{"formula": "monoclinic ZrTi5C6", "sg": "C2/m", "case": "neutral Ti vacancy (site 2 of 3), cell size N_atoms = 36", "xc": "r²SCAN", "average outward breathing displacement of the defect's nearest neighbours [Å]": 0.095, "displacement d_max of the most displaced host atom [Å]": 0.105}
{"formula": "trigonal BeCdZnTe3", "sg": "P3m1", "case": "neutral Te-on-Zn antisite, cell size N_atoms = 24", "xc": "HSE", "average outward breathing displacement of the defect's nearest neighbours [Å]": 0.282, "displacement d_max of the most displaced host atom [Å]": 0.381}
{"formula": "orthorhombic MgSn3Zn2O6", "sg": "Pmm2", "case": "neutral Sn vacancy (site 1 of 2), cell size N_atoms = 24", "xc": "HSE06+D3", "average outward breathing displacement of the defect's nearest neighbours [Å]": 0.332, "displacement d_max of the most displaced host atom [Å]": 0.680}
{"formula": "monoclinic Ag5Hg4P8Cl5", "sg": "C2/m", "case": "neutral P vacancy (next to 1 Ag, 2 Hg and 1 P), cell size N_atoms = 44", "xc": "r²SCAN", "average outward breathing displacement of the defect's nearest neighbours [Å]": -0.089, "displacement d_max of the most displaced host atom [Å]": 0.694}
{"formula": "triclinic Ga6AlAs4Sb3", "sg": "P1", "case": "neutral Ga-on-Sb antisite (site 3 of 3), cell size N_atoms = 28", "xc": "r²SCAN", "average outward breathing displacement of the defect's nearest neighbours [Å]": -0.150, "displacement d_max of the most displaced host atom [Å]": 0.173}
{"formula": "rhombohedral LaBiRu2O6", "sg": "R3", "case": "neutral Ru vacancy (site 2 of 2), cell size N_atoms = 30", "xc": "r²SCAN", "average outward breathing displacement of the defect's nearest neighbours [Å]": 0.101, "displacement d_max of the most displaced host atom [Å]": 0.977}
{"formula": "HfZr2Ni4Bi4", "sg": "Fmm2", "case": "neutral Bi vacancy (4-fold site), 33-atom cell", "xc": "r²SCAN", "average outward breathing displacement of the defect's nearest neighbours [Å]": 0.012, "displacement d_max of the most displaced host atom [Å]": 0.107}
{"formula": "trigonal Ti3FeAl3Si2", "sg": "P31m", "case": "neutral Fe-on-Ti antisite, cell size N_atoms = 27", "xc": "r²SCAN", "average outward breathing displacement of the defect's nearest neighbours [Å]": -0.035, "displacement d_max of the most displaced host atom [Å]": 0.276}
{"formula": "rhombohedral Al4PSb3", "sg": "R3m", "case": "neutral Sb vacancy (site 3 of 3), cell size N_atoms = 32", "xc": "r²SCAN", "average outward breathing displacement of the defect's nearest neighbours [Å]": -0.191, "displacement d_max of the most displaced host atom [Å]": 0.467}
{"formula": "monoclinic Hf3Zr2N5", "sg": "Cm", "case": "neutral Zr vacancy (site 2 of 2), cell size N_atoms = 30", "xc": "GGA-PBEsol", "average outward breathing displacement of the defect's nearest neighbours [Å]": 0.250, "displacement d_max of the most displaced host atom [Å]": 0.260}
{"formula": "V3Ir", "sg": "Fm-3m", "case": "neutral V vacancy (next to 8 V), 32-atom cell", "xc": "r²SCAN", "average outward breathing displacement of the defect's nearest neighbours [Å]": -0.037, "displacement d_max of the most displaced host atom [Å]": 0.037}
{"formula": "hexagonal cobalt cyanamide", "sg": "P6_3/mmc", "case": "neutral N vacancy, cell size N_atoms = 32", "xc": "r²SCAN", "average outward breathing displacement of the defect's nearest neighbours [Å]": -0.592, "displacement d_max of the most displaced host atom [Å]": 0.599}
{"formula": "Co3Sn7", "sg": "Im-3m", "case": "neutral Co vacancy, 40-atom cell", "xc": "r²SCAN", "average outward breathing displacement of the defect's nearest neighbours [Å]": 0.018, "displacement d_max of the most displaced host atom [Å]": 0.030}
{"formula": "Ti3Se5", "sg": "P-1", "case": "neutral Se vacancy (site 4 of 5), 32-atom cell", "xc": "r²SCAN", "average outward breathing displacement of the defect's nearest neighbours [Å]": 0.283, "displacement d_max of the most displaced host atom [Å]": 0.408}
{"formula": "monoclinic SnGeSi2Se8", "sg": "C2", "case": "neutral Sn vacancy, cell size N_atoms = 48", "xc": "HSE", "average outward breathing displacement of the defect's nearest neighbours [Å]": -0.365, "displacement d_max of the most displaced host atom [Å]": 1.020}
{"formula": "cubic AgGa7", "sg": "Fm-3m", "case": "neutral Ag vacancy, cell size N_atoms = 32", "xc": "GGA-PBEsol", "average outward breathing displacement of the defect's nearest neighbours [Å]": -0.056, "displacement d_max of the most displaced host atom [Å]": 0.056}
{"formula": "tetragonal Al8Ge", "sg": "I4/mmm", "case": "neutral Ge-on-Al antisite (next to 11 Al and 1 Ge), cell size N_atoms = 27", "xc": "r²SCAN", "average outward breathing displacement of the defect's nearest neighbours [Å]": 0.018, "displacement d_max of the most displaced host atom [Å]": 0.105}
{"formula": "orthorhombic TlIn4I5", "sg": "Immm", "case": "neutral In vacancy (site 2 of 2), cell size N_atoms = 30", "xc": "r²SCAN", "average outward breathing displacement of the defect's nearest neighbours [Å]": 0.117, "displacement d_max of the most displaced host atom [Å]": 0.248}
{"formula": "Co2Hf3Si4", "sg": "C2/m", "case": "neutral Hf vacancy (13-fold site), 27-atom cell", "xc": "r²SCAN", "average outward breathing displacement of the defect's nearest neighbours [Å]": -0.045, "displacement d_max of the most displaced host atom [Å]": 0.169}
{"formula": "orthorhombic dicalcium plumbide", "sg": "Pnma", "case": "neutral Ca vacancy (4-fold site), cell size N_atoms = 24", "xc": "GGA-PBEsol", "average outward breathing displacement of the defect's nearest neighbours [Å]": 0.052, "displacement d_max of the most displaced host atom [Å]": 0.390}
{"formula": "tetragonal Ti12PtIn3", "sg": "P4/mmm", "case": "neutral Ti vacancy (site 2 of 5), cell size N_atoms = 32", "xc": "r²SCAN", "average outward breathing displacement of the defect's nearest neighbours [Å]": 0.058, "displacement d_max of the most displaced host atom [Å]": 0.231}
{"formula": "cubic MgRhNiIn", "sg": "F-43m", "case": "neutral In-on-Ni antisite, cell size N_atoms = 32", "xc": "r²SCAN", "average outward breathing displacement of the defect's nearest neighbours [Å]": 0.129, "displacement d_max of the most displaced host atom [Å]": 0.132}
{"formula": "monoclinic Cd4HgS3Te2", "sg": "Cm", "case": "neutral Te vacancy (site 1 of 2), cell size N_atoms = 30", "xc": "r²SCAN", "average outward breathing displacement of the defect's nearest neighbours [Å]": -0.419, "displacement d_max of the most displaced host atom [Å]": 0.707}
{"formula": "tetragonal CrFe2Pt9", "sg": "P4/mmm", "case": "neutral Cr-on-Fe antisite, cell size N_atoms = 48", "xc": "r²SCAN", "remark": "not the ground state", "average outward breathing displacement of the defect's nearest neighbours [Å]": 0.015, "displacement d_max of the most displaced host atom [Å]": 0.028}